DFT results

formula & space group & case & theory & remark & binding energy (positive if they attract) [eV] \\
\hline
Cu & Fm3̄m & substitutional In-Rh pair (both on Cu sites), supercell of 108 sites, pair distance 2.63 Å, ideal sites 2.53 Å apart, 4 shared host neighbours & r2SCAN & this method missed its lab check on indium's pairs in Cu and Ag & 0.138 \\